Computed values

| Formula | System | Functional | Remark | Lower bound on log10 of the TiN(100):Si3N4 uptake-rate ratio at 150 °C | Lower bound on log10 of the TiN(100):Si3N4 uptake-rate ratio at 250 °C | Lower bound on log10 of the TiN(100):Si3N4 uptake-rate ratio at 350 °C | log10(r_TiN(100)/r_Si3N4) upper bound (150 °C) | log10(r_TiN(100)/r_Si3N4) upper bound (250 °C) | log10(r_TiN(100)/r_Si3N4) upper bound (350 °C) |
|---|---|---|---|---|---|---|---|---|---|
| bare (100)-oriented TiN relative to amorphous Si3N4 with surface group densities of 4.3 nm⁻² for NH2 and 4.3 nm⁻² for NH | initial uptake of RuO4 after the inhibitor pyrrole (100 Pa; a layer with a one-molecule gap in each cell wherever it stays), under 10 Pa of precursor | transition-state theory on r2SCAN+rVV10 (no better than guessing on published processes) | this method missed its lab check on sticking probabilities; first steps on ideal surfaces, not a film's selectivity; one patch of a glass that a learned potential made; the limits are for a further step that takes 1 s or no time; the slab has a lower form; this approach missed its lab check on selectivity; uptake on Si3N4 is rough; uptake on TiN(100) may be too high | 7.5 | 6.9 | 6.4 | 10.4 | 9.2 | 8.4 |